Q: What does r2SCAN+rVV10 give for ordered AlP0.5As0.25Sb0.25 (R3m)?
A: The energy of formation is -0.52 eV/atom.

Q: What does PBE+D3 give for an atomically thin sheet of 4H-tin disulfide (1 layer) (remark: doubtful: it includes the strain energy of another functional's geometry)?
A: The energy of formation is -0.32 eV/atom.

Q: What does rev-vdW-DF2 give for a sheet of NbWS2Te2 (Cm) (1 layer)?
A: The energy of formation is -0.53 eV/atom.

Task: estimate the PBE+D3 result for CdGeCl6 (R3) (remark: doubtful: it includes the strain energy of another functional's geometry).
Answer: energy of formation -0.98 eV/atom